| Formula | Space group | System | Functional | Remark | Result |
|---|---|---|---|---|---|
| InAlBi2 | I-42d, tetragonal | - | r2SCAN+rVV10 | - | shear modulus of elasticity 21 GPa; Young's modulus of elasticity 54 GPa |
| (02-21) Mg3Al2Se6 surface | R3, rhombohedral | - | r2SCAN+rVV10 | - | surface energy 0.63 J m-2 |
| La3Mg2 | I4/mmm | (110) surface | r2SCAN+rVV10 | - | surface energy 0.89 J m-2 |
| wurtzite InSb | - | Ca(In) | a hydrogen-like model (on r2SCAN+rVV10's band mass) | a hydrogen-like estimate | acceptor level above the VBM 0.03 eV; trap depth of the deepest defect level, relative to the nearest band edge 0.03 eV |
| Bi4SiSe7 | P-3m1, trigonal | - | r2SCAN+rVV10 | - | theoretical smallest direct gap 0.59 eV |
| (111) Mg4Al3Os(HPO4)4(PO4)4·8H2O surface | P1, triclinic | - | DFT-r2SCAN | may be polar | surface energy 0.81 J m-2 |
| ThPtSn | F-43m, cubic | - | DFT-HSE06 | - | hole Fermi surface complexity factor (HSE06) 3.9; smallest eigenvalue of the HSE06 hole effective mass tensor 0.48 mₑ; HSE06 hole effective mass along the heaviest direction 0.48 mₑ; minimum same-k energy spacing between the topmost valence band and the next near the valence band maximum in HSE06 0.00 eV; assured hole Fermi surface complexity factor (HSE06) 1.9; assured HSE06 hole DOS effective mass 0.75 mₑ |
| La3Pt4In4 | Immm, orthorhombic | - | DFT-r2SCAN | - | magnetization M 0.00 μB/atom |
| (112) BaLa2ZnO5 surface | I4/mcm, tetragonal | - | DFT-r2SCAN | about 1.0 eV less on a face of like energy | semi-local DFT electron affinity (EA) 1.23 eV; ionization potential (semilocal DFT) 4.84 eV |
| (211) Heusler Ru2NbAl surface | - | - | DFT-r2SCAN | - | surface energy 3.14 J m-2 |
| Tl2PbHfSe4 | C2/c, monoclinic | neutral V(Se), Se-rich | r2SCAN+rVV10 | - | E_f 3.06 eV |
| (114) Be4Te3Se surface | P-4m2, tetragonal | - | RPBE | - | RPBE-calculated carbon adsorption energy ΔE_C* 4.39 eV |
| Y3ReB7 | Cmcm | - | DFT-r2SCAN | - | bulk modulus B0 175 GPa |
| Pt3Cu7 | C2/m | - | DFT-r2SCAN | - | calculated density 13.47 g/cc; energy above the convex hull of competing phases 8 meV per atom; energy of cohesion 4.58 eV/atom; DOS at the Fermi level 0.36 per eV per atom |
| SrCa(O2)2 | C2 | neutral Sr vacancy, Sr-rich | DFT-r2SCAN | - | E_f 7.85 eV |
| NiZrTe2 | Cmce, orthorhombic | - | r2SCAN+rVV10 | - | calculated density 6.78 g/cc; energy above the convex hull of competing phases 15 meV per atom; energy of cohesion 4.74 eV/atom; DOS at the Fermi level 0.21 per eV per atom |
| Ta4CN3 | Pm-3m, cubic | - | DFT-r2SCAN | - | magnetization M 0.00 μB/atom |
| SrNi4P3 | P4/mmm, tetragonal | - | DFT-r2SCAN | - | magnetization M 0.00 μB/atom |
| AgCu7Sb8F48 | Fm-3m, cubic | - | DFT-r2SCAN | - | enthalpy of formation -2.17 eV/atom |
| ZnInAlTe4 | I-4 | - | HSE06+D3 | - | magnetization M 0.00 μB/atom |
| La2Ni2In | Pbam, orthorhombic | - | DFT-r2SCAN | - | calculated density 7.40 g/cc; energy above the convex hull of competing phases -8 meV per atom; energy of cohesion 4.36 eV/atom; DOS at the Fermi level 0.61 per eV per atom |
| RhAuSn2 | P-3m1, trigonal | - | r2SCAN+rVV10 | - | magnetization M 0.00 μB/atom |
| HfTa3C4 | Pm-3m | - | DFT-r2SCAN | - | shear modulus of elasticity 228 GPa; Young's modulus of elasticity 551 GPa |
| CuCd2InSe4 | I-42m, tetragonal | - | r2SCAN+rVV10 | - | magnetization M 0.00 μB/atom |